Simulation summary

Q: What does r2SCAN+U shifted to the HSE06 gap give for Na2PbUCl8 in P2/m?
A: The theoretical maximum power conversion efficiency of a 0.5 μm thick solar cell from direct absorption is 1.2 %.